{"formula": "Hf2ZrPd3", "sg": "Cmmm", "xc": "r2SCAN", "states at the Fermi level per eV per atom of its element (Hf 5d)": 0.97, "states at the Fermi level per eV per atom of its element (Zr 4d)": 1.70, "states at the Fermi level per eV per atom of its element (Pd 4d)": 0.27}